Computed values

| Compound | Symmetry | Method | Remark | Result |
|---|---|---|---|---|
| ErCo2B2 | I4/mmm | DFT-r2SCAN | 4f moments left out | net magnetization 0.00 μ_B/atom |
| monoclinic Cu₂AlS₃ | Cc | DFT-HSE06 | - | calculated E_gap 0.00 eV |
| cubic Cs₂LiTlF₆ | Fm3̄m | DFT-HSE06 | - | calculated smallest direct gap 5.45 eV; calculated Eg (with SOC) 5.43 eV |
| cubic AlTe | Fm3̄m | vdW-DF-cx | - | mass per unit volume 5.21 g/cm^3; energy above the lowest-energy combination of other phases 107 meV per atom; D(EF) 0.41 per eV per atom |